DFT results

crystal & space group & case & method & result \\
\hline
Al15 Co1 Pd8 & F-43m, no. 216 & - & HSEsol & DOS near E_F (about ±0.4 eV) 0.338 states/eV per atom; spin polarisation near the Fermi level -0.50 %; largest on-site spin moment 2.124 μB \\
Cu3 Pd1 Sn4 Sr2 & P-4m2, no. 115 & Va_Cu⁰ center (4-fold site), supercell size: 30 atoms & OFR2 & DOS near E_F (about ±0.4 eV) 0.463 states/eV per atom \\
Hf2S (dihafnium sulfide) & P6_3/mmc, no. 194 & Y_Hf center, substitution level 1/16 & PBEsol & DOS near E_F (about ±0.4 eV) 0.433 states/eV per atom \\
Al3 La2 Pd4 Zn1 & C222, no. 21 & - & PBEsol & DOS near E_F (about ±0.4 eV) 0.695 states/eV per atom \\
NbIr & P4/mmm & - & HISS & DOS near E_F (about ±0.4 eV) 0.667 states/eV per atom \\
As1 Cu1 Se1 & Pnma, no. 62 & - & WC & DOS near E_F (about ±0.4 eV) 0.159 states/eV per atom \\
Al4 Cu2 Ni1 & I4/mmm, no. 139 & Va_Cu⁰ center, supercell size: 28 atoms & optB88-vdW & DOS near E_F (about ±0.4 eV) 0.268 states/eV per atom \\
As4 La2 Sc1 Zr1 & P2/m, no. 10 & Va_La⁰ center (site 1 of 2), supercell size: 32 atoms & HSE06 & DOS near E_F (about ±0.4 eV) 0.129 states/eV per atom \\
TiPdTe4 & P-3m1 & neutral Te-on-Pd antisite, 24-atom cell & LDA & DOS near E_F (about ±0.4 eV) 0.623 states/eV per atom \\
Ge5 La8 Te1 & I-4, no. 82 & - & PBEsol & DOS near E_F (about ±0.4 eV) 0.701 states/eV per atom \\
Co4 Ta1 Zr1 & F-43m, no. 216 & Ir_Co center, substitution level 1/16 & PBEsol & DOS near E_F (about ±0.4 eV) 1.323 states/eV per atom; spin polarisation near the Fermi level -14.50 %; total spin magnetic moment of the cell 5.873 μB; largest on-site spin moment 0.467 μB \\
Au3 Pd4 Ti1 & I4/mmm, no. 139 & H_i⁰ center, supercell size: 32 atoms & PBEsol & DOS near E_F (about ±0.4 eV) 0.505 states/eV per atom \\